Crystal	Case	Functional	Remark	Hf 4f7/2 BE shift from the substrate signal [eV]
bare monoclinic HfO2(-111)	surface Hf atom (bonded to 6 O, and to N of the adsorbate; 0.9 Å below the adsorbate-free surface's top heavy atom; one of 2 alike) beside the adsorbed product of the step SiH(NMe2)3 → SiH(NMe2)2* + NMe2*, coverage 0.76 per nm²	HSE06 ΔSCF on r2SCAN+rVV10 geometries	its lab check passed, but had no case like this; the product may have lower forms; less sure for a transition metal in a compound	0.26